DFT results

trigonal La9Al3N2 (P-3m1), Cd replacing Al (site 2 of 2), site fraction 1/6 by OFR2 → density of states within about 0.4 eV of the Fermi level 0.920 states/eV per atom
NaAg2SbBr6 (R3), neutral Br vacancy (site 1 of 2), 30-atom cell, from the pure elements by r2SCAN+D3(BJ)-ATM → formation energy 2.70 eV
tetragonal ordered Sc0.5In0.25Al0.25N(110) slab (P4/mmm), thickness t = 11.1 Å by hybrid DFT (HSE06) → ionization potential 4.40 eV
trigonal ScU3Re8 (P3m1) by MACE-MPA-0 (machine-learned potential) → volume 18.0 Å³/atom
tetragonal Mn5ZnGa2 (I4/mmm) by DFT (r2SCAN) (remark: doubtful) → bulk modulus 87 GPa
tetragonal Mg2Pd4Pt2B (I4/mmm) by optB86b-vdW (remark: doubtful: it includes the strain energy of another functional's geometry) → formation energy -0.63 eV/atom
cubic Ti2MoAu(110) slab (Fm-3m), thickness t = 11.1 Å by DFT (PBEsol) → calculated band gap 0.00 eV
hexagonal Cs2Mo3As3 (P-6m2) by DFT (r2SCAN) → density of states within about 0.4 eV of the Fermi level 0.520 states/eV per atom
half-Heusler NaCdAs by DFT-LDA (remark: doubtful: it includes the strain energy of another functional's geometry) → formation energy -0.34 eV/atom
CoAl6Ge2 (P31m), neutral Al-on-Ge antisite, 27-atom cell, from the pure elements by PET-OMAD-S (machine-learned potential) → formation energy 0.34 eV
tetragonal ordered TiTa0.5Nb0.5Al6 (P4/mmm), Hg replacing Al (next to 8 Al and 4 Nb), 8.33% Hg doping by BEEF-vdW → density of states within about 0.4 eV of the Fermi level 0.430 states/eV per atom
Mg5TiIr6, (001) film, roughly 13 Å in thickness, a {110} face of the cubic parent, outermost magnesium substituted with zinc by DFT (PBEsol) → density of states within about 0.2 eV of the Fermi level 0.484 states/eV per atom